near-interface Ga vacancy, SiO2 on the polar faces of GaN, 1.2 Å inside GaN from its N-polar (000-1) interface with SiO2 (interface 2), bonded to 4 N by HISS (remark: one site in one model; a metastable level in HSE06; the defect moves or rebonds away from this site; the same calculation in HSE06 missed its lab check) -> thermodynamic charge transition level ε(-1/-2) referenced to the GaN valence band maximum 2.16 eV